Simulation summary

tetragonal LaRh2GaGe (I4mm, tetragonal), Zn substituting for Ga, 1 in 5; hybrid DFT (HSE06); DOS within ~0.4 eV of EF: 0.385 states/eV per atom